Simulation summary

When the reaction Ni(CO)4* → Ni(CO)3* + CO* on Si-terminated NiSi2(111) precovered with 5.2 CO per nm² (1.15 nm² cell) is calculated with harmonic transition-state theory on RPBE//rev-vdW-DF2 (remark: the surface itself rearranges; any barrier to entering the layer is left out; may be too fast, as any rise to the separated fragments isn't counted), the log10 of the reaction probability per collision from the gas (300 °C, if the layer doesn't block it) is -19.7.